DFT results

| compound | system | functional | remark | net number of unpaired spins at a separation of 1.2 Å | net number of unpaired spins at a separation of 1.3 Å |
|---|---|---|---|---|---|
| pair of neutral Ca and Xe atoms in vacuum | lowest electronic state found, spin-unrestricted | scalar-relativistic CCSD(T) | unlike r2SCAN's | 2 | 2 |